Computed values

Crystal, Functional, Remark, "Step-down diffusion barrier via the hopping mechanism, relative to the upper-edge site [eV]", Schwoebel barrier for hopping over the step edge (descent saddle less terrace saddle) [eV]
"Cu/Cu(111), single adatom at a B-type step with alternating Cu and Bi edge atoms", GGA-PBEsol, "the same calculation in r2SCAN+rVV10 missed its lab check on barriers; the adatom is metastable, as it's lower once it enters or rearranges the surface; it may sink or react before it hops; the added element's arrangement is assumed", 0.914, 0.849